At the RPBE//r2SCAN+rVV10 level, the etch step *NbCl3 + *Cl → NbCl4(g) (the Nb is an adatom, and takes Cl from the terrace) on Nb(110) with its terrace covered by 0.8 Cl per nm² (surface unit cell of 1.23 nm²) (remark: not checked against measurements; a higher saddle may lie on the way) shows an activation energy of 0.40 eV and a reverse barrier from the adsorbed products of 0.07 eV.
At the a collision-limit estimate on ωB97M-V//PBE0-D3(BJ) with Lindemann falloff level, the gas-phase reaction MoO2F → MoOF + O (remark: not checked against measurements) shows a common logarithm of an upper bound to k in s⁻¹ at 300 °C, N2 bath gas at 100 Pa of -40.0.